Calculated properties

Compound  Space group  System  Method  Cell volume per atom [A^3/atom]
TaVN2  Amm2  +0.8% biaxial strain in the (001) plane  DFT-PBE  10